DFT results

Formula	Symmetry	Case	Theory	Remark	Result
tetragonal HfRu2Cu	P4/mmm	-	GGA-PBEsol	-	heat of formation -0.20 eV per atom
orthorhombic MoFe3	Pmmn	-	GGA-PBEsol	-	heat of formation 0.02 eV per atom
hexagonal W3GaC2	P63/mmc	P = 16 GPa	r2SCAN meta-GGA	-	calculated bandgap 0.00 eV
W3C	Pnma	on the lattice of Cr3C	PET-OMat-S (machine-learned potential)	-	G_Hill 319.1 GPa; isotropic Young's modulus in the Voigt–Reuss–Hill (VRH) scheme 865.3 GPa; polycrystalline Poisson's ratio ν (Hill average) 0.356; longitudinal acoustic velocity (polycrystalline average) 7.690 km s⁻¹; transverse elastic wave velocity in the polycrystal 3.639 km s⁻¹; θD from the mean sound velocity 571.5 K
hexagonal NbCo2	P63/mmc	(0001) biaxial strain, ε = -1.6%	GGA-PBEsol	-	(0001) out-of-plane strain 1.259 %
tetragonal Cs2RhCl5	P4/mmm	-	WC	-	electronic density of states near the Fermi level (within about 0.2 eV) 1.036 states/eV per atom; highest spin moment of any atom 0.127 μ_B
cubic In2BiSe	Fd-3m	-	r2SCAN meta-GGA	-	calculated bandgap 0.00 eV
monoclinic La4PdPt3Si4	Cc	-	PET-OMat-S (machine-learned potential)	-	heat of formation -1.10 eV per atom
monoclinic Ga2As2Se3Te3	P2/m	[010] axis strained uniaxially by -0.5%	r2SCAN meta-GGA	-	mean atomic volume 26.0 Å³/atom
rhombohedral IrNi2AgO6	R3	-	GGA-PBEsol	doubtful	mean atomic volume 10.3 Å³/atom
orthorhombic CaIrIn2	Cmcm	in the unit cell of SrIrIn2	optB88-vdW	-	electronic density of states near the Fermi level (within about 0.2 eV) 0.562 states/eV per atom
orthorhombic PtPdHgIn	Pmmm	P = 8 GPa	SevenNet-l3i5 (machine-learned potential)	-	mean atomic volume 17.1 Å³/atom
triclinic C10H9N3	P-1	P = 1.5 GPa	optB88-vdW	-	directionally averaged hole effective mass (harmonic mean) 2.671 m_0
double perovskite Cs2NaYbCl6	-	(001) biaxial strain, ε = +2.4%	HSE06+BSE	-	lowest direct exciton binding energy 1.540 eV; excitation energy of the lowest-lying bright excitonic state 5.542 eV; BSE refractive index at 589 nm 1.801
tetragonal YIn2As3	I4/mmm	-	HSE06 hybrid DFT	doubtful: it includes the strain energy of another functional's geometry	heat of formation -0.60 eV per atom
rhombohedral MnAl2TiO6	R3	(0001) plane strained biaxially by +1%, remaining dimensions unchanged	HSE06 hybrid DFT	not the ground state	magnetic moment per atom 0.50 μ_B/atom
trigonal CdZn5S5Se	P3m1	-	GGA-PBEsol	-	heat of formation -0.74 eV per atom
orthorhombic Zr5NbC2As2	Amm2	-	TM	doubtful	electronic density of states near the Fermi level (within about 0.2 eV) 0.374 states/eV per atom
triclinic Sc2InGa2N5	P-1	P-1-ordered, unlike-pair fraction 44%	r2SCAN meta-GGA	doubtful: it includes the strain energy of another functional's geometry	configurational energy (C2/m ordering taken as zero) -1.438 meV per atom
trigonal LaPtAlO6	P312	(10-10) biaxial strain, ε = -3%	WC	-	electronic density of states near the Fermi level (within about 0.2 eV) 0.855 states/eV per atom
trigonal Mg3Cd2ZnS6	P3m1	-	AM05	-	calculated bandgap 1.76 eV
tetragonal K3Na2AuO2Te	P-4m2	(001) biaxial strain, ε = +1%	r2SCAN meta-GGA	-	mean atomic volume 27.2 Å³/atom
orthorhombic Co2S	Cmcm	-	rev-vdW-DF2	-	electronic density of states near the Fermi level (within about 0.2 eV) 1.034 states/eV per atom
Pb5TaSb3O15	P3m1	-	GGA-PBEsol	-	heat of formation -1.58 eV per atom
orthorhombic HMgOF	Pmn21	-	GW (G0W0@r²SCAN)	-	calculated bandgap 8.94 eV
tetragonal SrCaIn2Al2Te8	P422	-	r²SCAN0	-	calculated bandgap 2.20 eV
monoclinic MgCdHg4S6	Cm	[100] axis strained uniaxially by -0.8%	PET-OMat-S (machine-learned potential)	-	E(ε) − E(0) 0.239 meV per atom; applied uniaxial stress (σ > 0 for tension) -0.363 GPa
tetragonal Ta2Co3NiSi4	P-4m2	-	PET-OMat-S (machine-learned potential)	-	elastic tensor component C44 85.40 GPa; polycrystalline Poisson's ratio ν (Hill average) 0.311; longitudinal acoustic velocity (polycrystalline average) 5.865 km s⁻¹; transverse elastic wave velocity in the polycrystal 3.069 km s⁻¹; θD from the mean sound velocity 436.9 K
orthorhombic NbRu6Si5	Cmmm	-	HSE06 hybrid DFT	-	calculated bandgap 0.00 eV
cubic Mn4Co8ZnIn3	Pm-3m	(110) biaxial strain, ε = +1%	r2SCAN meta-GGA	-	magnetic moment per atom 1.47 μ_B/atom
Mo3Rh2Cu3	R32	-	HISS	-	electronic density of states near the Fermi level (within about 0.2 eV) 0.521 states/eV per atom
MnAgCu2	R-3m	-	PBEsol+DMFT	-	highest long-lived on-site d-electron moment in the paramagnetic (PM) phase 3.687 μ_B; largest instantaneous d-shell moment m_inst 3.786 μ_B